Computed values

crystal; method; shortest Zr–Al bond length between adsorbate and surface [angstrom]; shortest Cl–Al bond length between adsorbate and surface [angstrom]; maximum Zr-C bond length within the adsorbate [angstrom]; r_max(C–C), adsorbate-internal bonds [angstrom]; r(Zr–Cl) within the adsorbate [angstrom]
ZrCpCl adsorbed on Al-terminated D023-ZrAl3(110); rev-vdW-DF2; 2.87; 2.37; 2.54; 1.43; 2.59